With r2SCAN+rVV10//rev-vdW-DF2, we obtain for OOH adsorbed at Ru(0001) with 1.9 nm⁻² of pre-adsorbed chd (1.59 nm² cell, chd: 1,3-cyclohexadiene) (remark: the same calculation in rev-vdW-DF2 missed its lab check on clean surfaces; an adsorbed state may be short-lived; a bond is so stretched that an adsorbate may be little more than its pieces; includes a transfer of charge that depends on the cell, and is probably overstated; the clean surface was searched harder than the layer; the clean surface's cell may differ in width) a change in adsorption energy from the clean surface (positive if weaker) of 0.23 eV.